{"compound": "CoTmB", "space_group": "P4/nmm, No. 129", "method": "r2SCAN meta-GGA", "remark": "4f moments left out", "magnetization M [μ_B/atom]": 0.00}
{"compound": "SnHgSe", "space_group": "P2_1/m, No. 11", "method": "r2SCAN+rVV10", "magnetization M [μ_B/atom]": 0.00}
{"compound": "KAsSe2", "space_group": "Cc, No. 9", "method": "r2SCAN+rVV10", "magnetization M [μ_B/atom]": 0.00}
{"compound": "NaSnHPO4F", "space_group": "Pnma, No. 62", "method": "r2SCAN+rVV10", "magnetization M [μ_B/atom]": 0.00}